{"formula": "ferroelectric lithium metaniobate", "sg": "#161", "case": "palladium substitutional on niobium, 1 of 8 replaced", "xc": "r2SCAN+rVV10", "cell spin magnetic moment [μ_B]": 1, "largest on-site spin moment [μ_B]": 0.255}